Simulation summary

1. WAlN2 in P3m1, (11-20) surface plane, film 6.0 angstroms in thickness: MS-PBEl (remark: doubtful: it includes the strain energy of another functional's geometry) surface energy σ 1.60 J m-2
2. Ba2SeTe in R-3m, (11-20) surface, 9.5 Å film: HSE06 hybrid DFT mean distance to the closest neighbouring atom 3.217 Å, vertical distance between the film's topmost and bottommost nuclei 7.477 Å, shortest interatomic contact 3.154 Å
3. YTi2Al4 in I4/mmm, (100) surface, 6.8 Å film: PBEsol+DMFT long-time d-shell moment in the paramagnet (maximum over sites) 0.350 μB, max. instantaneous d moment 1.697 μB, quasiparticle mass renormalization 1.178
4. Zr5ZnSb3 in P63/mcm: r2SCAN meta-GGA near-Fermi-level density of states (DOS, window half-width ≈ 0.4 eV) 0.478 states/eV per atom
5. chalcopyrite CdSnP2, Au atom occupying a Cd lattice site, 1-in-8 replacement: PET-MAD-S 1.6 (machine-learned potential) substitutional energy 0.89 eV
6. InAl4N5 in I-4, Ge substituting for N (next to 3 Al and 1 In), 1 in 20: WC net spin magnetic moment per cell 1 μB, highest spin magnetic moment among all atomic sites 0.410 μB
7. CrAl2 in I4_1/amd, (001) surface plane, film 5.8 angstroms in thickness: GGA-PBEsol work function Φ 4.63 eV
8. CuCo2O4 in Fd-3m, neutral Co vacancy, 28-atom cell: r2SCAN meta-GGA mean radial shift ⟨Δr⟩ of the defect's first neighbours (negative if inward) 0.177 Å, maximum host-atom displacement 0.234 Å
9. SrAg3Ga2 in P6/mmm, neutral Sr vacancy, 36-atom cell: r2SCAN meta-GGA near-Fermi-level density of states (DOS, window half-width ≈ 0.4 eV) 0.402 states/eV per atom
10. GaAl2N3 in C2/m, neutral N monovacancy (site 1 of 4), 48-site supercell: r2SCAN+D4 net spin magnetic moment per cell 1 μB, highest spin magnetic moment among all atomic sites 0.122 μB
11. Cu4In3Sn3BiSb in Pm: r2SCAN meta-GGA cell volume per atom 22.3 Å^3/atom
12. Li2TiN2 in P-3m1, neutral H in an interstitial position, 45-site supercell: r2SCAN+SOC net spin magnetic moment per cell 1 μB, highest spin magnetic moment among all atomic sites 0.225 μB, maximum on-site orbital magnetic moment (absolute value) 0.001 μB